First-principles data

monoclinic BiAsTe3 (space group P2_1/m), vanadium-for-As substitution by r²SCAN+rVV10, against HSE06's band edges -> defect's acceptor level, above the valence-band top 0.35 eV, defect's deepest level, from the nearer band edge 0.35 eV
monoclinic Sc2GeTe4 (space group C2/m), Sb_Te center by a hydrogen-like model (on r²SCAN+rVV10's band mass) (remark: a hydrogen-like estimate) -> defect's acceptor level, above the valence-band top 0.00 eV, defect's deepest level, from the nearer band edge 0.00 eV
Bi2Ge3O9 (space group P63/m), Mg on Bi's site by r²SCAN, against HSE06's band edges -> defect's acceptor level, above the valence-band top 0.88 eV, defect's deepest level, from the nearer band edge 0.88 eV
triclinic TbCuW2O8 (space group P-1), Al_i center by r²SCAN, against HSE06's band edges (remark: 4f levels left out) -> defect's acceptor level, above the valence-band top 2.25 eV, defect's deepest level, from the nearer band edge 1.26 eV
tetragonal Be4Te3Se (space group P-4m2), Cu_Be center by r²SCAN, against HSE06's band edges -> defect's acceptor level, above the valence-band top 0.92 eV, defect's deepest level, from the nearer band edge 0.92 eV
monoclinic Sn3O4 (tritin tetraoxide) (space group P2_1/c), Cr_Sn center by r²SCAN+rVV10, against HSE06's band edges -> defect's acceptor level, above the valence-band top 0.60 eV, defect's deepest level, from the nearer band edge 0.60 eV
tetragonal MgCdTe2 (space group P-4m2), Li_Cd center by r²SCAN+rVV10, against HSE06's band edges -> defect's acceptor level, above the valence-band top 0.34 eV, defect's deepest level, from the nearer band edge 0.34 eV
orthorhombic RbErZnSe3 (space group Cmcm), As_Se center by r²SCAN+rVV10, against HSE06's band edges (remark: 4f levels left out) -> defect's acceptor level, above the valence-band top 0.86 eV, defect's deepest level, from the nearer band edge 0.86 eV
C2F6 (space group C2/m), interstitial F by r²SCAN+rVV10, against HSE06's band edges -> defect's acceptor level, above the valence-band top 5.48 eV, defect's deepest level, from the nearer band edge 5.48 eV
monoclinic Y2MoO6, P_i center by r²SCAN, against HSE06's band edges -> defect's acceptor level, above the valence-band top 3.24 eV
GaAl7O12 (space group R-3), Mg on Ga's site by r²SCAN, against HSE06's band edges -> defect's acceptor level, above the valence-band top 1.52 eV, defect's deepest level, from the nearer band edge 1.52 eV
tetragonal Cd2SnSiAs4 (space group I-4), Y_Sn center by a hydrogen-like model (on r²SCAN+rVV10's band mass) (remark: a hydrogen-like estimate) -> defect's acceptor level, above the valence-band top 0.02 eV, defect's deepest level, from the nearer band edge 0.02 eV
ZnIn2GeN4 (space group I-42m), Ca on In's site by r²SCAN, against HSE06's band edges -> defect's acceptor level, above the valence-band top 0.56 eV, defect's deepest level, from the nearer band edge 0.56 eV
Mg4Se3S (space group R3m), Ag on Mg's site by r²SCAN+rVV10, against HSE06's band edges -> defect's acceptor level, above the valence-band top 1.61 eV, defect's deepest level, from the nearer band edge 1.61 eV, peak of the defect's emission 1.73 eV, defect's classical barrier to capture 2.13 eV
orthorhombic HgZn3Se4 (space group Pmn2_1), Sb_Se center by r²SCAN+rVV10, against HSE06's band edges -> defect's acceptor level, above the valence-band top 0.71 eV, defect's deepest level, from the nearer band edge 0.71 eV
monoclinic Cd2Ge2AsP3 (space group C2), In_Ge center by a hydrogen-like model (on r²SCAN's band mass) (remark: a hydrogen-like estimate) -> defect's acceptor level, above the valence-band top 0.02 eV, defect's deepest level, from the nearer band edge 0.02 eV